DFT results

## TiWNi₂Zn₂ [P3̄m1]
SevenNet-0 (machine-learned potential) results
remark: without LO-TO splitting
highest zone-center phonon: 220 cm⁻¹

## ZnV₂O₄ [Fd3̄m]
DFT-PBEsol results
remark: not the ground state; without LO-TO splitting
highest zone-center phonon: 671 cm⁻¹

## AlNbO₄ (aluminum niobate) [Cmmm]
MACE-MPA-0+D3(BJ) (machine-learned potential) results
remark: without LO-TO splitting
highest zone-center phonon: 801 cm⁻¹

## Mg2Rh3In [Cmmm]
optB88-vdW results
density of states within about 0.2 eV of the Fermi level: 0.418 states/eV per atom

## Al₂SnSe [I4̄2d]
DFT-HSE06 results
theoretical smallest direct gap: 1.619 eV

## HfTi₅Fe₄Ni₂ [I4/mmm]
r2SCAN+rVV10 results
formation energy: -0.23 eV per atom

## Y2Ni2Te [P-6m2], +1% biaxial strain in the (0001) plane
DFT-HSE06 results
theoretical band gap: 0.00 eV

## ScInTe₂ [P6₃/mmc]
DFT (LDA) results
bulk modulus: 41 GPa

## MgGe2O5 [Cmcm]
DFT-HSE06 results
theoretical band gap: 4.37 eV

## beta-mercury sulfide, +3% biaxial strain in the (001) plane, other dimensions held
PET-OMAD-S+D3(BJ) (machine-learned potential) results
lowest optical phonon at the zone centre (negative if imaginary): 151.2 cm⁻¹

## Nb₅Cu [P4/mmm]
DFT (LDA) results
volume: 16.2 Å³ per atom

## MgBePb₂As₄ [I4̄]
DFT-HSE06 results
theoretical smallest direct gap: 0.378 eV
hole mass (harmonic mean over directions): 0.091 m_e